Calculated properties

formula  symmetry  theory  remark  mixing energy relative to FePt₂Ni and FePt₂Mn in the P4/mmm structure [meV per atom]  ν_H  longitudinal sound velocity v_l (polycrystalline) [km/s]  speed of sound (shear waves, polycrystal) [km/s]  Debye temperature from elastic constants [K]
monoclinic Fe-Pt-Mn-Ni compound Fe₃Pt₆Mn₂Ni  C2/m  DFT (PBEsol)  not the ground state  2.040  0.302  4.732  2.519  351.8